crystal & case & functional & remark & result \\
\hline
gaseous IrO(OH)2⁻ & singlet, anion of: dihydroxooxoiridium & ωB97X-D3(BJ) & a ground state's spin is unsure & shortest Ir–O bond length (central atom to ligand) 1.703 Å; longest Ir–O distance from the central atom to a ligand 1.982 Å; smallest angle subtended at iridium by two bonded oxygen atoms 77 deg; widest O–Ir–O angle 137 deg \\
an extra Au atom in amorphous TiSi & relaxed from the largest voids, mean over sites & r2SCAN & not checked against measurements; a learned potential made the glass & solution energy with respect to elemental bulk Au 0.50 eV \\